Calculated properties

| Crystal | Symmetry | System | Functional | Volume [Å³/atom] |
|---|---|---|---|---|
| SnSi11 | P3m1 | - | GFN1-xTB (tight binding) | 22.7 |
| Ba2SrF6 | Immm | - | MS0 | 18.7 |
| SrCaHg4 | Cm | - | r2SCAN-L | 27.6 |
| Hg3ZnS2Se2 | Cmm2 | - | PET-OMAD-S (machine-learned potential) | 25.3 |
| BaAg2SiSe4 | I-42m | +1.5% biaxial strain in the (001) plane | PET-OMAD-S (machine-learned potential) | 25.5 |
| SbGa3NAs3 | Pm | - | OFR2 | 20.6 |
| K2HgSiS4 | I-42m | - | r2SCAN | 28.2 |
| MgCd2Se3 | Cmc2_1 | - | PBEsol | 27.4 |